Computed values

[rev-vdW-DF2 on r2SCAN+rVV10 geometries] non-crystalline Si4O5N2, one NO molecule (remark: not checked against measurements; a learned potential made the glass; the search can miss sites where the gas takes an electron or reacts; in some cells a structure isn't fully relaxed): barrier to diffusion (highest point of the easiest path through the glass, relative to the lowest site, median over 5 cells) = 1.62 eV